Simulation summary

Task: estimate the r²SCAN result for the (1-10) surface of NaBi4Cu3W8O32 in P-1.
Answer: surface formation energy 0.51 J/m2

Q: What does r²SCAN give for InAu2Ho2 in P4/mbm?
A: The formation energy is -0.94 eV/atom.

Task: estimate the RPBE result for the (100) surface of Pd5B2 in C2/c (remark: on (100), nearest to B).
Answer: dissociative adsorption barrier of gas-phase O2 (RPBE) 0.42 eV

Task: estimate the r²SCAN result for CrSc24Se24S23 in P1 (remark: the magnetic order is undecided).
Answer: max. atomic moment 3.30 μ_B, magnetization 0.03 T, absolute spin polarisation at the Fermi level 5 % and magnetic energy difference ΔE = E_other − E_FM (lowest-energy other order) 0.0 meV per magnetic atom

Q: What does HSE give for silicon diselenide in P21/c?
A: The calculated bandgap is 3.25 eV.
In experiments on SiSe2 (phase not stated), the band gap is 2.4 eV.

Q: What does GGA-PBEsol give for D019 Ni3Zr?
A: The bulk modulus B_0 is 193 GPa.

Task: estimate the HSE result for RhSiS3 in R-3.
Answer: calculated smallest direct band-gap energy E_g,dir 1.80 eV

Task: estimate the HSEsol result for ordered BiAl2Te0.125Se3.875 in P1.
Answer: calculated bandgap 2.87 eV

Q: What does r²SCAN give for TeSO4 in Cc?
A: The modulus of rigidity (G) is 19 GPa and the modulus of elasticity in tension is 46 GPa.

Q: What does r²SCAN give for ZrSc7B16 in P6/mmm?
A: The volumetric mass density is 3.97 g/cm^3, the E_compound − E_competing phases is 2 meV/atom, the E_coh per atom is 6.45 eV/atom and the DOS(E_F) is 0.27 per eV per atom.

Task: estimate the the study of doping limits (r²SCAN, against HSE06's band edges) result for pyrochlore La2Hf2O7 in Fd-3m.
Answer: E_pin(p-type) − E_VBM 1.18 eV and E_CBM − E_pin for n-type doping 0.80 eV

Q: What does r²SCAN, against HSE06's band edges give for the point defect Na_i in pyrochlore-type scandium disilicate?
A: The donor transition level below the conduction band minimum is 1.02 eV and the energy separation between the deepest defect level and the nearest band edge is 1.02 eV.